With rVV10, we obtain for GaIn₂TeSe₂ (space group P3m1, no. 156) (+1.6% axial strain along [11-20] at fixed cross-section) a strain energy of 1.466 meV per atom and a stress along the uniaxial loading direction (positive for tension) of 0.933 GPa.
Calculations on anticotunnite Li₂O ([010] axis strained uniaxially by -0.5%) with r2SCAN+D4 yield a strain energy of 0.099 meV per atom and a stress along the uniaxial loading direction (positive for tension) of -0.849 GPa.
Calculations on α′-InAg₃ (space group Pm-3m, no. 221) (+1.8% [110]/[001] shear strain) with HSE06 yield an electronic DOS in a window of about ±0.2 eV centered on the Fermi energy of 0.245 states/eV per atom, a mean Fermi speed of 14.21 10⁵ m/s, a strain energy of 0.959 meV per atom and a shear stress τ of 0.931 GPa.
Calculations on SbScSe₂Te (space group Cm, no. 8) with rVV10 yield a compression modulus of 34 GPa.